Crystal  Space group  Functional  Highest spin moment of any atom [μB]
tetragonal Fe2Na4O5Rb2  #136  PBE+U  3.630